Calculated properties

With LDA, we obtain for Ba3N (space group Cmme) (remark: doubtful: it includes the strain energy of another functional's geometry) a formation energy of -0.36 eV/atom.

Calculations on monoclinic Al₇Co₂Nb₂Ta (space group Cm) (-0.75% [010] uniaxial strain) with PBEsol yield a computed energy gap of 0.00 eV.